Calculated properties

bare Cu(111), HfCl4 adsorbed on a full inhibitor layer of butyl(dimethylamino)dimethylsilane (bound by SiMe2(nBu)(NMe2) → SiC8H20N* + ½ H2; 1.3 per nm²), less one molecule per cell,, 1.48 nm² cell by transition-state theory on optB88-vdW//r2SCAN+rVV10 (remark: not checked against measurements; with estimated vibrations) => activation energy of non-dissociative desorption at 250 °C (Arrhenius) 1.12 eV, log10 of the molecular desorption rate constant in s⁻¹ at 150 °C 3.5, log10 of the molecular desorption rate constant in s⁻¹ at 250 °C 6.1, log10 of the molecular desorption rate constant in s⁻¹ at 350 °C 7.8
model native oxide of Mo: a-MoO$_3$, 4.1 OH nm⁻², tetrakis(dimethylamido)hafnium adsorbed on a full inhibitor layer of acetic acid (bound by AcOH + OH* → C2H3O2* + H2O; 4.1 per nm²), 1.46 nm² supercell by transition-state theory on r2SCAN+rVV10 (remark: not checked against measurements; a structure isn't fully relaxed; includes a rearrangement of the surface; one patch of a glass that a learned potential made; the reference layer relaxed to a lower form; with estimated vibrations) => activation energy of non-dissociative desorption at 250 °C (Arrhenius) 1.54 eV, log10(ν$_{des}$ / s⁻¹) for desorption of the intact molecule at 250 °C 20.0, log10 of the molecular desorption rate constant in s⁻¹ at 150 °C 1.6, log10 of the molecular desorption rate constant in s⁻¹ at 250 °C 5.1, log10 of the molecular desorption rate constant in s⁻¹ at 350 °C 7.5
bare (0001) face of ruthenium, tetrakis(tert-butoxo)hafnium adsorbed on a full inhibitor layer of acetylacetone (enol) (bound by Hacac → C5H7O2* + ½ H2; 2.5 per nm²), less one molecule per cell,, 1.57 nm² supercell by transition-state theory on r2SCAN+rVV10 (remark: not checked against measurements; with estimated vibrations) => activation energy of non-dissociative desorption at 250 °C (Arrhenius) 1.18 eV, log10(ν$_{des}$ / s⁻¹) for desorption of the intact molecule at 250 °C 20.8, log10 of the molecular desorption rate constant in s⁻¹ at 150 °C 6.8, log10 of the molecular desorption rate constant in s⁻¹ at 250 °C 9.5, log10 of the molecular desorption rate constant in s⁻¹ at 350 °C 11.3
bare (110) face of tungsten, HfCl4 adsorbed on a full inhibitor layer of 1,2-ethanedithiol (bound by ethanedithiol → C2H4* + 2 S* + H2; 2.0 per nm²), less one molecule per cell,, 1.48 nm² supercell by transition-state theory on rev-vdW-DF2//r2SCAN+rVV10 (remark: not checked against measurements; with estimated vibrations) => activation energy of non-dissociative desorption at 250 °C (Arrhenius) 1.89 eV, log10 of the molecular desorption rate constant in s⁻¹ at 150 °C -4.2, log10 of the molecular desorption rate constant in s⁻¹ at 250 °C 0.1, log10 of the molecular desorption rate constant in s⁻¹ at 350 °C 3.0
amorphous Ta$_2$O$_5$ surface bearing 4.7 OH groups per nm², HfCl4 adsorbed on a full inhibitor layer of trimethoxy(propyl)silane (bound by Si(nPr)(OMe)3 + H* → SiC5H13O2* + CH4O; 1.6 per nm²), less one molecule per cell,, 1.27 nm² supercell by transition-state theory on optB88-vdW//r2SCAN+rVV10 (remark: not checked against measurements; one patch of a glass that a learned potential made; the slab has a lower form; with estimated vibrations) => activation energy of non-dissociative desorption at 250 °C (Arrhenius) 1.73 eV, log10 of the molecular desorption rate constant in s⁻¹ at 150 °C -1.9, log10 of the molecular desorption rate constant in s⁻¹ at 250 °C 2.1, log10 of the molecular desorption rate constant in s⁻¹ at 350 °C 4.7
hydroxylated wurtzite ZnO(0001), with 5.6 bridging OH per nm², (dimethylamino)trimethylsilane adsorbed, 1.08 nm² cell by transition-state theory on optB88-vdW//r2SCAN+rVV10 (remark: not checked against measurements; includes a rearrangement of the surface; the polar slab has an unscreened field) => activation energy of non-dissociative desorption at 250 °C (Arrhenius) 0.78 eV, log10 of the molecular desorption rate constant in s⁻¹ at 150 °C 9.7, log10 of the molecular desorption rate constant in s⁻¹ at 250 °C 11.5, log10 of the molecular desorption rate constant in s⁻¹ at 350 °C 12.7
methyl-terminated amorphous SiO$_2$ with residual OH (2.8 Si-CH$_3$ and 1.4 OH per nm²), a model of SiOCH, HfCl4 adsorbed, 1.45 nm² supercell by transition-state theory on HSE06-D3(BJ)//r2SCAN+rVV10 (remark: not checked against measurements; one patch of a glass that a learned potential made; the slab may have a lower form) => activation energy of non-dissociative desorption at 250 °C (Arrhenius) 0.98 eV, log10 of the molecular desorption rate constant in s⁻¹ at 150 °C 5.1, log10 of the molecular desorption rate constant in s⁻¹ at 250 °C 7.3, log10 of the molecular desorption rate constant in s⁻¹ at 350 °C 8.8, log10 of the molecular desorption rate constant in s⁻¹ at 450 °C 9.9
bare WC(0001), ending in W, HfCl4 adsorbed, 0.88 nm² supercell by transition-state theory on optB88-vdW//r2SCAN+rVV10 (remark: not checked against measurements; a lower, reacted state exists; the adsorbed molecule has a nearly broken bond) => activation energy of non-dissociative desorption at 250 °C (Arrhenius) 2.24 eV, log10 of the molecular desorption rate constant in s⁻¹ at 150 °C -9.3, log10 of the molecular desorption rate constant in s⁻¹ at 250 °C -4.2, log10 of the molecular desorption rate constant in s⁻¹ at 350 °C -0.7, log10 of the molecular desorption rate constant in s⁻¹ at 450 °C 1.7